| crystal | symmetry | case | functional | density of states within about 0.4 eV of the Fermi energy [states/eV per atom] | spin polarization near the Fermi level [%] | total magnetization of the cell [μ_B] | highest spin magnetic moment among all atomic sites [μ_B] |
|---|---|---|---|---|---|---|---|
| LiFeAs | P4/nmm | neutral As vacancy, 24-atom cell | SCAN | 0.567 | -13.38 | 19.7 | 2.719 |